DFT results

According to DFT-r2SCAN, an extra Zr atom in hydrogenated amorphous silicon carbonitride (SiCN:H) with 39% H (charge 0, mean over cells' lowest sites) (remark: the glass is a bond-switching model) has a Zr Bader charge of 2.19 e and a net spin moment of 0.0 μ_B. At the r2SCAN+rVV10 level, the etch step (*Ge)(*Si)(*SiH)Ge(OH) + H2O(g) + H2O(g) → (*Ge)(*Si)Ge(OH)2 + *SiH2 + H2O(g) (H2O breaking the Ge-Si dimer bond, with a second H2O as the proton's relay) on Si0.5Ge0.5(100)-(2×1), with one H on each dimer atom (at the Ge that starts bonded to O at 1.81, Si at 2.40, Si at 2.48 and Ge at 2.45 Å, whose 2.48 Å bond breaks, 1.22 nm² cell) (remark: one random arrangement of the alloy; the saddle covers only part of the step) shows a Ge-O distance at the transition state (a bond that the reaction forms) of 1.93 Å, a O-H distance at the transition state (a bond that the reaction forms) of 1.27 Å, a Si-H distance at the transition state (a bond that the reaction forms) of 2.10 Å, a transition-state O-H bond length, shorter of the two bonds broken of 1.05 angstrom, a transition-state O-H bond length, longer of the two bonds broken of 1.14 angstrom and a scissile Ge–Si bond length in the transition structure of 4.12 angstrom. At the r2SCAN+rVV10 level, the band of the bend of IrH bonded to 9 Ir (the lower in wavenumber of 2 such; one mode per cell) at the reacting site after the step Pt(MeCp)Me3 → C9H15Pt* + H* (Pt(MeCp)Me3 dissociates at a C-H bond of the ring's methyl) on bare Ir(111) (1.0 nm² cell) (remark: not checked against measurements; the product may have lower forms) shows an IR intensity per cell with the field normal to the surface of 0.0 km/mol. According to r2SCAN+rVV10, the band of the rock of CH3 bonded to Si (mixed with the antisymmetric Si-C stretch of CH3 bonded to Si; motion of the slab's own bonds; the 2nd highest in wavenumber of 3 such; 6 modes per cell) at the reacting site after the step O-H* + SiMe3(NMe2) → O-SiMe3* + HNMe2 on TMS-functionalized SiO₂(101) (α-cristobalite, 2.4 OTMS and 2.4 OH per nm²) (1.6 nm² cell) (remark: such values missed their lab check in r2SCAN+rVV10; one of several forms of this termination; the product may have lower forms; less sure, as it couples to atoms that were held) has a minimum harmonic wavenumber among the band's modes of 754 cm⁻¹, a max. harmonic freq. in the band of 799 cm⁻¹, a ν̃_harm (E ⊥ surface) of 784 cm⁻¹ and a harmonic frequency ω as probed by a surface-parallel IR field of 778 cm⁻¹. According to DFT-HSE06, Se on a lattice site in C (Fd-3m) (net spin 1 μB at charge -1 and 0 μB at charge -2, in a metastable form at charge -1) (remark: such barriers missed their lab check, and real ones can be far lower) has a classical electron capture barrier at charge -1 from the configuration coordinate diagram of 0.09 eV and a Marcus activation energy for electron capture by the defect in charge state -1 of 0.05 eV. At the rev-vdW-DF2 level, the reaction HfHCpN* → HfH(Cp)* + N* on Hf/N-terminated HfN(100) shows a TS Hf···N distance (bond cleavage) of 3.02 angstrom, an imaginary frequency of the transition state (magnitude, rigid slab) of 25 cm⁻¹, a Bader charge on the adsorbate in the transition state (net) of -1.12 e and a ZPE(TS) − ZPE(reactant state) of -0.01 eV. According to rev-vdW-DF2 on r2SCAN+rVV10 geometries, one He atom in a-Y₂O₃ (at one cell's bottleneck, in a ring of 3 Y and 3 O atoms, centred 1.92 Å from the nearest atom of the undisturbed glass, closest contact He to O 2.08 Å) (remark: not checked against measurements; a learned potential made the glass; bonds of the glass change) has a percolation barrier for permeation through the glass, measured from the free gas of 1.45 eV and a percolation barrier for diffusion through the glass, measured from the deepest site of 1.01 eV. At the LAK on r2SCAN geometries level, a Zn atom (bonded to 4 O; to 5 O without the defect; 2.02 Å from the defect) at an O vacancy (charge +2; the missing O was bonded to 1 Ga and 2 Zn; nearest metals Zn at 2.0 Å, Zn at 2.7 Å, Ga at 2.7 Å, Zn at 2.8 Å and Zn at 3.0 Å) in a-GaZnO (Ga:Zn = 1:5) (remark: such values missed their lab check; a learned potential made the glass; includes a lasting rearrangement of the glass) shows a ⁶⁷Zn C_Q of 22.0 MHz. At the r2SCAN+rVV10 level, a single Se atom interacting with a perfect free-standing monolayer of 1H-WS₂ (remark: r2SCAN+rVV10 missed the one such barrier measured; bonds of the sheet break open; new bonds form within the sheet) shows an E(TS) − E(sheet) − E(free atom) for passage through the sheet of 6.22 eV. According to r2SCAN on HSE06 geometries, Ti at the Zr position neighboring interstitial O in monoclinic ZrO₂ (charge -1, spin 1/2, about C1 symmetry, nucleus: Zr with 8 O at 2.07 to 2.35 Å, 2.13 Å from the atom with the most spin) (remark: this charge is never the stable one; the isotropic part is numerically unsure by about 3 MHz; the isotropic part lacks core polarization; in a test radical the isotropic part was over 25% off the all-electron value) has an isotropic ⁹¹Zr HFCC of 14.0 MHz. At the LC-ωPBE-D3(BJ)/SMD//B3LYP-D4 with no outer waters level, the reaction [Mo(H₂O)₆]³⁺ + H₃SiO₄⁻ ⇌ [Mo(H₃SiO₄)(H₂O)₅]²⁺ + H₂O in aqueous solution (ligand, in any protonation state: silicate) (remark: the same calculation in ωB97M-V/SMD missed its lab check; the method's mean absolute error on like measurements is 10.4 log units) shows a common logarithm of the equilibrium binding constant at 25 °C of 19.0. At the r2SCAN on r2SCAN+rVV10 geometries level, a Ge atom (bonded to 4 Cl) of intact adsorbed GeCl4 on Ru(0001) with a quarter monolayer of atomic oxygen adsorbed at hcp hollows in a (2×2) arrangement (coverage 0.99 per nm²) (remark: at best metastable, as a reacted form is lower) shows a Bader atomic charge q(Ge) in the electronic ground state of 1.86 e, a Bader atomic charge q(Ge) in the core-hole final state, hole charge counted of 1.67 e and a Bader electrons gained by the adsorbate upon core-hole creation (overestimates the charge transfer) of 1.06. According to PBEsol on r2SCAN geometries, Pt_i in amorphous Ni₅₀Ta₅₀ (relaxed from the largest voids, mean over sites) (remark: not checked against measurements; a learned potential made the glass) has a solution energy with respect to elemental bulk Pt of -0.54 eV and a dissolution energy at the saddle point of the lowest-barrier hop, relative to bulk Pt of 1.22 eV. According to r2SCAN+rVV10, a free-standing (0001) film of 7 cation layers cut from wurtzite (P63mc) ZnO (2×2 cell, with 2 × (OH⁻ added on the positive face and H⁺ added on the negative face), doped with 2 N for O and 1 O vacancy per 36 Å² cell, dopants in the outermost cation layer at the polarization's positive face) (remark: not checked against measurements) has a mean change on doping in the bond vectors of cation layer 1, counted from the polarization's positive face of 0.77 angstrom, a mean change on doping in the bond vectors of cation layer 2, counted from the polarization's positive face of 0.12 angstrom, a mean change on doping in the bond vectors of cation layer 3, counted from the polarization's positive face of 0.04 angstrom, a mean change on doping in the bond vectors of cation layer 4, counted from the polarization's positive face of 0.01 angstrom, a mean change on doping in the bond vectors of cation layer 5, counted from the polarization's positive face of 0.01 angstrom and a mean change on doping in the bond vectors of cation layer 6, counted from the polarization's positive face of 0.00 angstrom. According to r2SCAN+rVV10, a Cl atom (in Cl3Si; bonded to Si; one of 3 alike) of the adsorbed product of the step SiCl3* → SiCl2* + Cl* (earlier: Si2Cl6 dissociates at its bond to SiCl3; SiCl3 = trichlorosilyl) on bare Ge(100), with buckled dimers (p(2×2)) (coverage 0.78 per nm²) (remark: the product may have lower forms) has a d(Cl–Si) of 2.07 angstrom and a vertical position with respect to the top non-H surface atom prior to adsorption of 1.7 angstrom. According to DFT-HSE06, Cl on S's site next to interstitial H in 2H-WS2 (P63/mmc) (2H polytype, at the measured lattice, charge 0, Cs symmetry, local vibrational mode: the highest of 6, mainly a stretch of W-H) has a harmonic frequency of 2371 cm⁻¹. According to HSE06 on r2SCAN geometries, an O atom (bonded to 1 Ga and 2 Zn at 1.83 to 1.91 Å) in a-GaZnO (Ga:Zn = 1:1) (defect-free, quenched sample 3) (remark: such values missed their lab check; a learned potential made the glass) has a C_Q(¹⁷O) of 6.25 MHz. According to r2SCAN-D4/SMD//B3LYP-D4 with no outer waters, [Ge(OH)₆]²⁻(aq) + C₃H₆O₃(aq) ⇌ [Ge(C₃H₄O₃)(OH)₄]²⁻(aq) + 2 H₂O (ligand, in any protonation state: L-lactate) (remark: not checked against measurements, and ωB97M-V/SMD's mean absolute error on binding constants is 9.3 log units) has a common logarithm of the reaction equilibrium constant at 25 °C of 14.3. At the HISS level, Se on Zn's site in zinc-blende ZnSe (F-43m) (net spin 1 μB at charge +1 and 0 μB at charge 0) (remark: such values missed their lab check) shows an E_rel (q = +1, from the q = 0 geometry) of 0.42 eV, a Huang–Rhys factor in charge state +1, starting from the geometry of charge state 0 of 26, an effective vibrational quantum ħΩ at charge +1 along the generalized coordinate Q between charge states +1 and 0 of 15 meV, an E_rel (q = 0, from the q = +1 geometry) of 0.59 eV, a Huang–Rhys factor in charge state 0, starting from the geometry of charge state +1 of 35 and an effective vibrational quantum ħΩ at charge 0 along the generalized coordinate Q between charge states +1 and 0 of 16 meV. At the r2SCAN molecular dynamics level, the arsenic recoil atom in GaInAs₂ (CuAu-ordered zinc blende structure, bonded to 2 Ga and 2 In, 144-atom cell at 0 K, kicked along [-1 0.25 0.08], 41° from pointing at a bonded neighbour, on a line that passes 1.6 Å from the Ga atom 1.9 Å ahead) shows a highest kinetic energy reached by any atom except the primary knock-on atom after a recoil of 17.2 eV of 2.5 eV. According to rev-vdW-DF2, solid Ti(C4H12AsClN2)(NMe2)Cl3 (C4H12AsClN2 has SMILES CN(C)[As](Cl)N(C)C) (molecular crystal, space group P21/c, 4 formula units per primitive cell) (remark: this method missed its lab check on differences between like compounds; this functional's sublimation energies depend on the pseudopotentials) has a Δ_subH at 298 K of 126.3 kJ/mol. According to DFT-r2SCAN, an O atom (bonded to 4 In; to 3 In without the defect; 2.60 Å from the defect) at an O vacancy holding one H (charge -1; as H on metal; the missing O was bonded to 2 In and 1 Ga; nearest metals Ga at 1.6 Å, In at 1.9 Å, In at 2.4 Å, In at 3.1 Å and Ga at 3.1 Å) in a-InGaO (In:Ga = 2:1) (remark: such values missed their lab check; a learned potential made the glass; metals trap two of the electrons, and in HSE06 such forms are almost never as stable as charge +1) has a C_Q(¹⁷O) of 5.18 MHz and a ηQ of 0.32. According to RPBE, adsorbed atomic nitrogen on (0001)-oriented Co bearing a complete hydrogen adlayer in fcc hollows (coverage 1.19 per nm²) (remark: not checked against measurements; at best metastable, as a reacted form is lower in r2SCAN+rVV10) has an adsorption energy E_ads (negative = exothermic) of -3.63 eV and an adsorption energy using one-half the total energy of free N₂ as the zero of 1.44 eV. According to ωB97M-V//r2SCAN+rVV10, the ligand transfer O* + SOCl2 → O-SOCl* + Cl*, which hands Cl to a top Sc atom (originally bonded to 5 O) on clean (111) surface of bixbyite Sc₂O₃ (1.67 nm² cell) (remark: not checked against measurements; the ligand ends on another atom) has an E(product) − E(separated reactants) of -3.38 eV and an energy change of reaction from isolated reactants to product, best site found of -3.56 eV. According to DFT-HSE06, a dangling bond on a Si atom bonded to three N, with Br added, near the interface of SiO₂ on Si₃N₄ (6.8 Å into the amorphous Si3N4 from interface 1) (remark: one site in one model; this method missed its lab check) has a one third of the trace of the 14N hyperfine tensor A, atom with the most spin, charge state +1 of 46.7 MHz. According to PBEsol ΔSCF on r2SCAN+rVV10 geometries, an N atom (bonded to 2 C and Hf) of intact adsorbed HfCp(NMe2)3 on bare monoclinic HfO2(001) (coverage 0.95 per nm²) (remark: its lab check passed, but had no case like this; the surface is metastable, as it has a lower form; partly dissociated, with a bond stretched by over 18%; a bond of the surface opens) has a N 1s binding energy (referenced to the vacuum level of the adsorbate-free surface, calibrated to one measured line) of 402.84 eV. According to r2SCAN-D4//ωB97X-D3(BJ), the gas-phase dissociative ionization e⁻ + GeCl3(hfac) → GeCl3⁺ + hfac + 2 e⁻ (hfac: hexafluoroacetylacetonato) (remark: not checked against measurements) has an Eth (thermochemical, 0 K) of 11.32 eV. At the DD-PBE0 on HSE06 geometries level, Mg on Si's site next to Si on N's site in beta-Si3N4 (P63/m) (charge 0, spin 1/2, on the N site with 3 Si at a mean 1.73 Å, about Cs symmetry, nucleus: Si with 3 N at 1.74 to 1.77 Å and 1 Mg at 2.45 Å, 3.11 Å from the atom with the most spin) (remark: the isotropic part lacks core polarization) shows a ²⁹Si Fermi contact term of -548 MHz and an anisotropic HF interaction constant b for ²⁹Si (defined by A∥ = a + 2b) of -34.8 MHz. According to DFT-HSE06, Er at the Al position in Al₇BN₈ (Cm) (an ordered alloy, on the 4b site with 4 N neighbours at a mean 1.90 Å) (remark: this charge state isn't settled) has a d_min(Er–N), q = +3 of 2.15 angstrom, an Er off-site displacement, q = +3 of 0.36 angstrom, a d_min(Er–N), q = +2 of 2.14 angstrom, an Er off-site displacement, q = +2 of 0.32 angstrom, a d_min(Er–N), q = 0 of 2.14 angstrom and an Er off-site displacement, q = 0 of 0.18 angstrom. At the DFT-r2SCAN level, an O atom (bonded to 1 In and 2 Ga; 3.14 Å from the defect) at an O vacancy holding one H (charge -1; as H on metal; the missing O was bonded to 3 Ga; nearest metals Ga at 1.9 Å, Ga at 2.2 Å, Ga at 2.5 Å, Ga at 2.5 Å and Ga at 2.9 Å) in a-InGaO (In:Ga = 1:2) (remark: such values missed their lab check; a learned potential made the glass; metals trap two of the electrons, and in HSE06 such forms are almost never as stable as charge +1; includes a lasting rearrangement of the glass) shows a C_Q(¹⁷O) of -5.29 MHz and a ηQ of 0.43. At the r2SCAN+rVV10//rev-vdW-DF2 level, the CH(SiH)CHCHCHCH ring adsorbed on Si/Ti-terminated Ti₅Si₃(0001) (remark: the same calculation in rev-vdW-DF2 missed its lab check; run without spin, with rev-vdW-DF2's change with spin added; the program warned about an electronic state; some starts fell apart, so it may be short-lived) shows a ΔEf (vs. SiH₄(g), CH₄(g), H₂(g)) of 4.66 eV. According to DFT-PBEsol, the band of the O-H stretch of hydrogen-bonded OH bonded to Ga and In (one mode per cell) at the reacting site before the step O-H* + O-AlCl2* → (O)2AlCl* + HCl (earlier: AlCl3 monomer binds at O-H and loses Cl as HCl) on amorphous InGaZnO₄ surface model (OH coverage = 6.9 nm⁻²) (1.2 nm² cell) (remark: not checked against measurements; one small patch, and a learned potential made the glass; other bonds also changed, which the equation doesn't show; rough, from few k-points) has a total in-plane IR intensity per cell (both components added) of 2300 km/mol.